Relaxed structures from a DFT study of Al on C's site next to Ge on C's site in C (Fd-3m)

They can include metastable forms and reference structures, such as a clean host or a free molecule. Learned potentials proposed many of the starting structures, and made any amorphous part.

A periodic cell (AlC254Ge, net moment 1 μB), relaxed in DD-r2SCAN (17.3% exact exchange):
256
Lattice="-7.0916 7.0916 7.0916 7.0916 -7.0916 7.0916 7.0916 7.0916 -7.0916" pbc="T T T"
C 7.088 7.049 -7.05
C 6.205 6.18 -6.18
C 7.086 5.308 -5.305
C 5.318 7.087 -5.31
C 6.203 4.425 -4.425
C 9.713 4.464 -4.434
C 4.434 6.206 -4.429
C 7.965 6.21 -4.426
C 6.201 7.978 -4.427
C 4.431 9.748 -4.427
C 10.582 3.598 -3.562
C 7.087 3.544 -3.543
C 5.318 5.318 -3.543
C 8.841 5.338 -3.545
C 3.554 7.101 -3.544
C 7.084 7.096 -3.544
C 3.549 10.631 -3.544
C 6.203 2.659 -2.659
C 9.733 2.662 -2.657
C 4.434 4.432 -2.659
C 7.968 4.435 -2.658
C 2.677 6.224 -2.663
C 6.202 6.206 -2.658
C 4.435 7.982 -2.659
C 2.659 9.748 -2.658
C 7.087 1.776 -1.774
C 1.797 3.537 -1.781
C 5.318 3.544 -1.774
C 8.852 3.549 -1.769
C 3.549 5.322 -1.774
C 7.086 5.318 -1.774
C 1.775 7.096 -1.774
C 5.318 7.092 -1.773
C 3.546 8.865 -1.773
C 10.582 1.757 -1.72
C 6.203 0.893 -0.893
C 9.713 0.884 -0.854
C 4.434 2.659 -0.886
C 7.968 2.66 -0.883
C 2.662 4.433 -0.885
C 6.202 4.427 -0.891
C 9.731 4.439 -0.879
C 0.886 6.209 -0.885
C 4.433 6.205 -0.886
C 7.973 6.206 -0.892
C 2.658 7.98 -0.886
C 2.659 11.52 -0.892
C 0.893 13.278 -0.879
C 0.94 2.602 -0.832
C 11.458 2.669 -0.833
C 3.553 -0.002 0
C 7.086 0.013 -0.01
C 10.629 -0.007 0.014
C 1.811 1.758 0.04
C 5.318 1.775 0
C 8.841 1.773 0.02
C 12.403 1.767 0.013
C -0.01 3.537 0.026
C 3.549 3.544 0.004
C 7.086 3.544 0
C 10.594 3.543 0.042
C 1.771 5.318 -0.001
C 5.32 5.308 -0.01
C 8.855 5.321 0.002
C -0.003 7.096 0.004
C 3.547 7.094 0.002
C 1.761 8.867 -0.01
C 1.774 12.402 0.002
C 2.657 -0.883 0.885
C 6.205 -0.861 0.862
C 9.748 -0.888 0.891
C 0.889 0.874 0.906
C 4.434 0.889 0.888
C 7.965 0.892 0.892
C 11.518 0.882 0.897
C -0.895 2.652 0.9
C 2.677 2.656 0.906
C 6.202 2.66 0.888
C 9.725 2.66 0.912
C 0.886 4.433 0.891
C 4.433 4.432 0.887
C 7.973 4.426 0.888
C -0.891 6.224 0.906
C 2.66 6.207 0.889
C 6.206 6.183 0.865
C 0.885 7.98 0.887
C 4.438 7.984 0.885
C -0.887 9.748 0.888
C 2.636 9.753 0.865
C 0.88 11.52 0.888
C 7.088 -1.732 1.731
C 5.341 7.065 1.747
C 3.519 8.888 1.747
C 3.537 -1.76 1.766
C 10.645 -1.773 1.772
C 1.772 -0.002 1.782
C 5.318 0.008 1.769
C 8.863 0.009 1.772
C -0.001 1.769 1.782
C 3.554 1.774 1.783
C 7.084 1.775 1.778
C 10.631 1.773 1.781
C -1.778 3.546 1.782
C 1.775 3.544 1.778
C 5.318 3.545 1.774
C 8.853 3.541 1.786
C -0.003 5.322 1.778
C 3.547 5.32 1.776
C 7.096 5.305 1.769
C -1.773 7.101 1.783
C 1.773 7.094 1.776
C -0.002 8.865 1.774
C -1.772 10.631 1.778
C 1.758 10.642 1.769
C 7.981 -0.868 2.647
C 4.426 -0.877 2.655
C 2.659 0.889 2.663
C 6.201 0.891 2.659
C 9.751 0.89 2.663
C 0.885 2.659 2.662
C 4.435 2.659 2.664
C 7.97 2.659 2.667
C -0.888 4.432 2.662
C 2.658 4.432 2.662
C 6.205 4.427 2.66
C 9.755 4.421 2.666
C -2.657 6.206 2.663
C 0.885 6.205 2.662
C 4.438 6.204 2.666
C 8.009 6.168 2.658
C -0.887 7.982 2.664
C 2.657 7.984 2.666
C -2.655 9.748 2.659
C 0.881 9.752 2.66
C 5.311 -1.761 3.54
C 8.903 -1.734 3.531
C 3.54 0.008 3.546
C 7.091 0.008 3.542
C -1.773 1.774 3.548
C 1.771 1.775 3.547
C 5.319 1.775 3.547
C 8.863 1.773 3.548
C -0.003 3.544 3.547
C 3.546 3.545 3.546
C 7.089 3.542 3.549
C -1.772 5.318 3.547
C 1.761 5.308 3.549
C 5.319 5.312 3.548
C 8.883 5.296 3.546
C 7.143 7.038 3.53
C -3.539 7.087 3.546
C -0.002 7.092 3.546
C -1.772 8.866 3.547
C 1.765 8.866 3.548
C -3.539 10.638 3.542
C 3.519 7.065 3.57
C 4.366 -2.607 4.442
C 8.031 -2.605 4.375
C 2.633 -0.861 4.433
C 6.196 -0.874 4.425
C 0.879 0.893 4.432
C 4.431 0.891 4.43
C 7.977 0.889 4.433
C -0.888 2.659 4.432
C 2.659 2.66 4.43
C 6.204 2.658 4.433
C -2.654 4.425 4.432
C 0.88 4.427 4.43
C 4.431 4.427 4.434
C 7.98 4.424 4.433
C -4.408 6.18 4.433
C -0.887 6.206 4.43
C 2.636 6.183 4.435
C 6.206 6.188 4.435
C -2.655 7.978 4.43
C 0.881 7.978 4.434
C -4.421 9.743 4.425
C 4.32 7.866 4.576
Al 6.624 -4.012 4.853
C 3.502 -1.732 5.317
C 7.082 -1.747 5.311
C 1.761 0.013 5.315
C 5.313 0.008 5.32
C -0.003 1.776 5.315
C 3.549 1.775 5.313
C 7.089 1.774 5.317
C -1.771 3.544 5.315
C 1.771 3.544 5.315
C 5.32 3.542 5.317
C 8.863 3.542 5.317
C -3.534 5.308 5.315
C -0.003 5.318 5.315
C 3.54 5.305 5.324
C 7.094 5.307 5.323
C -5.279 7.049 5.317
C -1.772 7.096 5.313
C 1.758 7.087 5.324
C -3.539 8.86 5.32
C 5.1 -3.417 5.448
C 5.301 7.038 5.371
C 4.419 -0.868 6.209
C -0.887 0.886 6.201
C 2.663 0.892 6.194
C 6.204 0.889 6.205
C -2.661 2.66 6.201
C 0.889 2.66 6.197
C 4.438 2.659 6.199
C 7.972 2.657 6.201
C -0.887 4.435 6.197
C 2.659 4.426 6.202
C 6.205 4.424 6.209
C -2.655 6.21 6.194
C 0.88 6.206 6.202
C 4.429 6.168 6.238
C -4.415 7.965 6.209
C 6.146 -2.605 6.26
C 6.214 7.913 6.258
C 5.303 -1.734 7.131
C 0.004 -0.004 7.079
C 3.543 0.009 7.092
C -1.772 1.775 7.085
C 1.791 1.773 7.07
C 5.32 1.773 7.091
C 0.002 3.549 7.081
C 3.558 3.541 7.082
C 7.089 3.542 7.092
C -3.551 3.551 7.079
C -1.774 5.338 7.07
C 1.774 5.321 7.084
C 5.318 5.296 7.111
C 0.918 0.884 7.942
C -2.663 4.464 7.942
C 4.419 -2.656 7.997
C 2.662 -0.888 7.977
C 4.434 0.89 7.979
C -0.885 2.662 7.962
C 2.683 2.66 7.953
C 0.893 4.439 7.96
C 4.437 4.421 7.984
C 0.051 1.757 8.811
C 1.813 3.543 8.823
C -1.79 3.598 8.811
C 3.543 -1.773 8.874
C 1.785 -0.007 8.858
C 3.553 1.773 8.86
C -0.744 0.775 9.64
C -2.772 2.803 9.64
C 2.668 0.882 9.747
C 0.938 2.669 9.686
C 2.677 4.436 9.739
C -0.878 4.485 9.686
C 0.127 3.674 10.42
C 1.784 1.767 10.632
Ge -1.712 1.835 10.7
C 0.938 0.821 11.534
C 0.127 1.555 12.539

A periodic cell (AlC254Ge, charge -1), relaxed in DD-r2SCAN (17.3% exact exchange):
256
Lattice="-7.0916 7.0916 7.0916 7.0916 -7.0916 7.0916 7.0916 7.0916 -7.0916" pbc="T T T"
C 6.202 6.201 -6.199
C 7.086 5.322 -5.316
C 5.317 7.092 -5.316
C 6.202 4.432 -4.431
C 4.433 6.206 -4.431
C 7.085 3.547 -3.545
C 5.317 5.318 -3.547
C 3.551 7.097 -3.546
C 2.666 2.662 -2.658
C 4.433 4.428 -2.665
C 7.962 4.439 -2.655
C 2.67 6.214 -2.664
C 6.201 6.207 -2.662
C 4.433 7.98 -2.663
C 9.703 2.677 -2.618
C 3.548 1.774 -1.773
C 7.085 1.773 -1.771
C 5.318 3.54 -1.779
C 1.791 3.553 -1.766
C 3.55 5.313 -1.783
C 7.084 5.319 -1.775
C 5.317 7.089 -1.779
C 3.544 8.864 -1.779
C 10.59 1.756 -1.726
C 8.831 3.546 -1.744
C 2.665 0.889 -0.882
C 6.202 0.89 -0.889
C 4.433 2.658 -0.887
C 7.957 2.66 -0.869
C 2.667 4.433 -0.886
C 6.2 4.421 -0.895
C 0.887 6.211 -0.886
C 4.431 6.187 -0.907
C 2.652 7.973 -0.902
C 9.714 0.89 -0.849
C 0.932 2.662 -0.84
C 0.001 -0.001 0.006
C 3.548 0.005 -0.003
C 7.089 0.007 0
C 10.629 -0.007 0.018
C 1.797 1.777 0.025
C 5.317 1.773 0
C 8.842 1.771 0.023
C 3.55 3.543 0.003
C 7.081 3.54 0.005
C 0.006 3.553 0.018
C 1.772 5.315 -0.001
C 5.32 5.296 -0.022
C 3.545 7.062 -0.033
C 1.735 8.866 -0.037
C 4.414 7.936 0.84
C 2.608 9.729 0.836
C 2.658 -0.881 0.886
C 6.209 -0.871 0.879
C 9.75 -0.887 0.895
C 0.89 0.889 0.893
C 4.433 0.889 0.887
C 7.969 0.891 0.898
C 11.521 0.885 0.894
C -0.886 2.662 0.894
C 2.672 2.657 0.9
C 6.199 2.658 0.891
C 9.747 2.658 0.893
C 0.886 4.433 0.895
C 4.433 4.426 0.883
C 7.978 4.424 0.886
C -0.892 6.214 0.898
C 2.653 6.194 0.881
C 6.201 6.167 0.85
C 0.87 7.973 0.879
C 0.881 11.525 0.886
C 3.399 8.738 1.627
C 5.335 7.045 1.726
C 3.544 -1.759 1.772
C 10.639 -1.776 1.778
C 7.12 -1.74 1.773
C 1.769 0.005 1.775
C 5.319 0.006 1.772
C 8.869 0.01 1.778
C -0.001 1.774 1.776
C 3.551 1.774 1.779
C 7.085 1.773 1.779
C 10.638 1.774 1.777
C -1.775 3.545 1.777
C 1.775 3.543 1.778
C 5.317 3.542 1.774
C 8.867 3.541 1.775
C -0.01 5.313 1.778
C 3.543 5.311 1.771
C 7.098 5.3 1.765
C -1.774 7.097 1.779
C 1.739 7.062 1.773
C -0.007 8.864 1.772
C -1.775 10.631 1.779
C 1.758 10.638 1.772
C 6.246 -2.613 2.642
C 2.612 7.936 2.642
C 9.757 -2.656 2.661
C 2.608 -2.609 2.681
C 0.866 -0.867 2.663
C 4.431 -0.878 2.659
C 7.995 -0.866 2.659
C -0.891 0.891 2.661
C 2.659 0.889 2.661
C 6.203 0.89 2.661
C 9.755 0.892 2.66
C -2.658 2.657 2.661
C 0.885 2.658 2.661
C 4.434 2.658 2.661
C 7.977 2.658 2.661
C -0.892 4.428 2.66
C 2.656 4.426 2.661
C 6.206 4.425 2.657
C -2.659 6.206 2.661
C 0.866 6.187 2.659
C 4.43 6.194 2.658
C -0.89 7.98 2.661
C -2.658 9.749 2.661
C 0.877 9.751 2.659
C 5.318 -1.76 3.545
C 8.887 -1.751 3.547
C 1.735 -1.736 3.544
C -0.011 0.01 3.544
C 3.544 0.006 3.547
C 7.093 0.006 3.545
C -1.774 1.774 3.545
C 1.773 1.773 3.545
C 5.317 1.774 3.545
C 8.864 1.774 3.545
C -3.54 3.54 3.544
C -0.006 3.54 3.546
C 3.546 3.542 3.544
C 7.091 3.543 3.545
C -1.775 5.318 3.545
C 1.75 5.296 3.547
C 5.316 5.308 3.544
C -3.543 7.092 3.545
C -0.007 7.089 3.545
C -1.775 8.865 3.545
C 1.759 8.865 3.545
C -3.543 10.636 3.544
C 7.138 -3.499 3.563
C 3.498 7.045 3.563
C 3.399 -3.4 3.672
C 8.015 -2.623 4.429
C 2.652 -0.871 4.437
C 6.206 -0.878 4.434
C 0.884 0.89 4.43
C 4.433 0.89 4.43
C 7.975 0.889 4.429
C -0.889 2.657 4.429
C 2.663 2.658 4.427
C 6.2 2.658 4.428
C 9.751 2.658 4.43
C -2.659 4.432 4.43
C 0.877 4.421 4.428
C 4.429 4.425 4.434
C 7.982 4.426 4.43
C -4.426 6.201 4.43
C -0.89 6.207 4.429
C 2.623 6.167 4.429
C 6.204 6.182 4.432
C -2.658 7.982 4.428
C 0.878 7.976 4.434
C -0.89 9.749 4.43
C 4.414 -2.613 4.474
C 6.374 -4.252 4.601
C 4.251 7.809 4.601
C 7.097 -1.759 5.324
C 3.545 -1.74 5.348
C 1.772 0.007 5.317
C 5.317 0.006 5.321
C 8.864 0.002 5.312
C 0.001 1.773 5.312
C 3.551 1.773 5.313
C 7.081 1.775 5.308
C -1.773 3.547 5.313
C 1.777 3.54 5.309
C 5.317 3.543 5.319
C 8.861 3.543 5.314
C -3.544 5.322 5.314
C -0.003 5.319 5.312
C 3.537 5.3 5.326
C 7.092 5.312 5.32
C -5.313 7.09 5.32
C -1.775 7.102 5.308
C 1.758 7.086 5.324
C 7.151 -5.277 5.379
C 5.335 -3.499 5.365
C 5.276 7.031 5.379
C 6.204 -6.205 6.228
C 4.43 -4.431 6.216
C 2.653 -2.654 6.217
C 6.201 -2.623 6.243
C 0.887 -0.887 6.2
C 4.431 -0.866 6.223
C -0.885 0.885 6.197
C 2.67 0.891 6.197
C 6.201 0.889 6.203
C -2.661 2.66 6.197
C 0.904 2.66 6.185
C 4.433 2.658 6.205
C 7.958 2.656 6.186
C -4.434 4.433 6.2
C -0.883 4.439 6.19
C 2.658 4.424 6.206
C 6.202 4.426 6.21
C -6.206 6.205 6.205
C -2.656 6.225 6.186
C 0.88 6.204 6.206
C 4.429 6.158 6.252
C 5.316 -5.317 7.102
C 3.543 -3.544 7.099
C 1.772 -1.772 7.095
C 5.32 -1.751 7.115
C 0.005 -0.006 7.078
C 3.55 0.01 7.097
C 7.084 0.002 7.092
C -1.774 1.773 7.079
C 1.795 1.771 7.07
C 5.317 1.774 7.092
C -3.548 3.547 7.078
C 0.029 3.546 7.058
C 3.547 3.541 7.094
C 7.086 3.543 7.089
C -5.32 5.319 7.091
C 1.776 5.319 7.091
C 5.314 5.294 7.117
C -1.775 5.356 7.054
C 0.923 0.89 7.942
C -0.846 2.677 7.931
C -2.638 4.482 7.928
C 4.433 -2.656 7.985
C 2.667 -0.887 7.978
C 4.433 0.892 7.982
C 2.665 2.658 7.975
C 6.202 2.658 7.979
C 0.897 4.437 7.973
C 4.433 4.419 7.991
C -1.647 3.692 8.718
C 0.046 1.756 8.817
C 3.55 -1.776 8.867
C 1.791 -0.007 8.857
C 3.549 1.774 8.866
C 1.78 3.548 8.863
C -0.718 0.717 9.57
C 0.932 -0.933 9.749
C 2.666 0.885 9.749
Ge -2.676 2.675 9.735
C 0.897 2.661 9.749
C 2.672 -2.673 9.753
C 1.797 -1.798 10.633
C 0.06 -0.061 10.596
C 1.782 1.775 10.635
Al -1.506 1.506 10.905
C 0.908 0.887 11.523

A periodic cell (AlC254Ge, charge +1), relaxed in r2SCAN:
256
Lattice="-7.1201 7.1201 7.1201 7.1201 -7.1201 7.1201 7.1201 7.1201 -7.1201" pbc="T T T"
C 6.229 6.205 -6.206
C 7.115 5.33 -5.328
C 5.339 7.114 -5.332
C 9.749 4.483 -4.455
C 6.228 4.443 -4.443
C 4.451 6.229 -4.447
C 7.997 6.235 -4.444
C 6.225 8.008 -4.444
C 4.448 9.786 -4.444
C 7.115 3.559 -3.557
C 10.619 3.617 -3.579
C 5.34 5.339 -3.558
C 8.876 5.359 -3.56
C 3.566 7.127 -3.559
C 7.113 7.124 -3.558
C 3.563 10.673 -3.558
C 6.228 2.67 -2.669
C 9.769 2.673 -2.667
C 4.453 4.45 -2.669
C 7.999 4.454 -2.669
C 2.684 6.245 -2.672
C 6.226 6.231 -2.668
C 4.452 8.013 -2.668
C 2.67 9.787 -2.668
C 7.115 1.783 -1.781
C 1.821 3.551 -1.789
C 5.34 3.56 -1.78
C 8.886 3.564 -1.776
C 3.565 5.345 -1.781
C 7.114 5.34 -1.78
C 1.784 7.126 -1.781
C 5.34 7.122 -1.78
C 3.561 8.9 -1.78
C 1.779 10.675 -1.78
C 10.619 1.76 -1.722
C 6.228 0.896 -0.896
C 9.749 0.885 -0.857
C 4.453 2.67 -0.89
C 7.999 2.671 -0.886
C 6.227 4.449 -0.891
C 2.678 4.455 -0.885
C 9.768 4.457 -0.882
C 0.894 6.238 -0.885
C 4.453 6.234 -0.886
C 8.005 6.231 -0.895
C 2.673 8.014 -0.886
C 2.67 11.565 -0.895
C 0.897 13.329 -0.882
C 0.947 2.608 -0.832
C 11.493 2.672 -0.839
C 7.115 0.012 -0.01
C 10.67 -0.009 0.014
C 1.812 1.753 0.033
C 5.34 1.782 0
C 8.876 1.779 0.019
C 12.451 1.772 0.012
C -0.01 3.551 0.042
C 3.565 3.559 0.005
C 7.114 3.559 0.001
C 10.636 3.56 0.039
C 1.78 5.341 0.001
C 5.342 5.337 -0.002
C 8.89 5.342 0.002
C -0.002 7.126 0.005
C 3.565 7.126 0.007
C 1.777 8.903 -0.002
C -0.002 10.675 0.001
C 1.781 12.451 0.002
C -0.001 14.197 0.039
C 2.667 -0.887 0.888
C 6.229 -0.867 0.865
C 9.787 -0.893 0.894
C 0.89 0.873 0.909
C 4.451 0.893 0.89
C 7.997 0.896 0.895
C 11.562 0.883 0.9
C -0.902 2.658 0.907
C 2.684 2.667 0.905
C 6.226 2.671 0.891
C 9.764 2.67 0.914
C 8.005 4.444 0.891
C 0.894 4.455 0.899
C 4.453 4.454 0.894
C -0.893 6.245 0.905
C 2.675 6.236 0.896
C 6.235 6.221 0.881
C 0.893 8.014 0.894
C 4.462 8.023 0.9
C -0.889 9.787 0.891
C 2.66 9.796 0.881
C 0.884 11.565 0.891
C 3.55 -1.766 1.771
C 1.779 -0.003 1.789
C 5.339 0.008 1.775
C 8.899 0.008 1.778
C -0.001 1.774 1.79
C 3.566 1.78 1.787
C 7.113 1.782 1.784
C 10.674 1.779 1.788
C -1.787 3.56 1.79
C 1.784 3.559 1.786
C 5.34 3.56 1.782
C 8.889 3.555 1.792
C -0.002 5.345 1.786
C 3.565 5.347 1.786
C 7.125 5.327 1.777
C -1.78 7.127 1.787
C 1.786 7.126 1.786
C 5.364 7.116 1.777
C -0.001 8.9 1.782
C 3.556 8.925 1.777
C -1.779 10.673 1.784
C 1.767 10.686 1.777
C 4.442 -0.88 2.664
C 8.01 -0.872 2.654
C 2.669 0.893 2.673
C 6.225 0.896 2.669
C 9.789 0.892 2.673
C 0.889 2.67 2.674
C 4.452 2.671 2.673
C 8.003 2.669 2.677
C 6.231 4.446 2.671
C 9.794 4.437 2.676
C -0.89 4.45 2.674
C 2.673 4.454 2.674
C -2.668 6.229 2.673
C 0.893 6.234 2.674
C 4.462 6.24 2.683
C 8.042 6.19 2.665
C -0.889 8.013 2.673
C 2.679 8.023 2.683
C -2.665 9.786 2.669
C 0.885 9.791 2.671
C 8.932 -1.748 3.533
C 7.177 7.06 3.541
C 5.331 -1.769 3.552
C 3.554 0.008 3.56
C 7.119 0.009 3.554
C -1.78 1.78 3.563
C 1.778 1.782 3.561
C 5.34 1.782 3.561
C 8.898 1.78 3.563
C -0.001 3.56 3.561
C 3.561 3.56 3.561
C 7.118 3.556 3.563
C -1.779 5.339 3.561
C 1.777 5.337 3.563
C 5.343 5.334 3.564
C 8.918 5.316 3.56
C -3.553 7.114 3.56
C -0.001 7.122 3.561
C 3.556 7.116 3.585
C -1.779 8.9 3.561
C 1.773 8.903 3.564
C -3.551 10.68 3.554
C 8.067 -2.613 4.388
C 6.218 -0.874 4.439
C 0.883 0.896 4.45
C 4.448 0.896 4.447
C -0.89 2.67 4.449
C 2.67 2.671 4.447
C -2.664 4.443 4.45
C 0.888 4.449 4.448
C -0.889 6.231 4.447
C -2.665 8.008 4.447
C -4.435 9.778 4.439
C 4.372 -2.619 4.452
C 2.644 -0.867 4.45
C 8.009 0.893 4.451
C 6.23 2.669 4.451
C 4.45 4.446 4.452
C 8.013 4.44 4.451
C -4.428 6.205 4.45
C 2.66 6.221 4.456
C 6.232 6.209 4.453
C 0.885 8.01 4.452
C 4.371 7.931 4.603
Al 6.797 -3.882 5.018
C 3.516 -1.742 5.34
C 7.11 -1.738 5.331
C 1.769 0.012 5.336
C 5.333 0.009 5.34
C -0.002 1.783 5.336
C 3.563 1.782 5.334
C 7.119 1.781 5.34
C -1.778 3.559 5.336
C 1.779 3.559 5.336
C 5.342 3.556 5.339
C -3.549 5.33 5.336
C -0.002 5.34 5.336
C 3.556 5.327 5.346
C 7.123 5.326 5.344
C -5.303 7.077 5.34
C -1.779 7.124 5.334
C 1.767 7.117 5.346
C -3.551 8.894 5.34
C 5.106 -3.5 5.4
C 5.32 7.06 5.398
C 4.433 -0.872 6.231
C -0.89 0.89 6.226
C 2.674 0.896 6.218
C 6.23 0.893 6.231
C -2.67 2.671 6.226
C 0.893 2.671 6.22
C 4.456 2.669 6.224
C 8.008 2.668 6.229
C 2.67 4.444 6.226
C 6.23 4.44 6.234
C -0.89 4.454 6.22
C -2.665 6.235 6.218
C 0.884 6.231 6.226
C -4.432 7.993 6.231
C 6.167 -2.613 6.288
C 4.444 6.19 6.263
C 6.231 7.933 6.281
C 0.005 -0.003 7.108
C 3.557 0.008 7.12
C -1.778 1.783 7.114
C 1.798 1.779 7.097
C 5.341 1.78 7.12
C -3.564 3.566 7.108
C 0.003 3.564 7.107
C 3.571 3.555 7.11
C 1.781 5.342 7.111
C 5.339 5.316 7.139
C -1.781 5.359 7.097
C -3.553 7.117 7.12
C 5.312 -1.748 7.153
C 4.433 -2.67 8.029
C 2.673 -0.893 8.008
C 0.922 0.885 7.97
C 4.452 0.892 8.01
C -0.888 2.673 7.99
C 2.692 2.67 7.986
C 4.455 4.437 8.015
C -2.676 4.483 7.97
C 0.897 4.457 7.989
C 0.057 1.76 8.84
C -1.8 3.617 8.84
C 3.557 -1.781 8.909
C 1.793 -0.009 8.891
C 3.567 1.779 8.895
C 1.818 3.56 8.857
C 3.568 5.339 8.898
C -0.001 5.378 8.857
C -0.738 0.811 9.712
C 0.94 2.672 9.714
C -2.749 2.823 9.712
C -0.889 4.501 9.714
C 2.679 0.883 9.784
C 2.688 4.45 9.774
C 0.059 3.62 10.448
C 1.79 1.772 10.672
Ge -1.623 1.938 10.838
C 0.94 0.813 11.572
C 0.059 1.547 12.52
